DFT results

## bare Ru(0001), reaction Cu(hfac)2 → Cu(hfac)* + hfac* (Cu(hfac)2 = bis(hexafluoroacetylacetonato)copper), 1.57 nm² cell
r2SCAN+rVV10 results
remark: an unconfirmed saddle
Bader charge of the reacting Ru atom at the transition state: 0.22 e
Bader charge of the reacting Cu atom at the transition state: 0.59 e